Crystal & Symmetry & Method & Result \\
\hline
BiHAt₂ & P6₃/mmc, no. 194 & rVV10 & average electron effective mass 0.19 m0 \\
Sc4Mn5RuSn2 & C2/m & PET-OMat-S (machine-learned potential) & formation energy from the elements -0.13 eV atom⁻¹ \\
Hf₂ZrWN₄ & P3m1, no. 156 & HSE12 & calculated E_g 0.00 eV \\
HfZrB₄ & P6/mmm, no. 191 & WC & calculated E_g 0.00 eV \\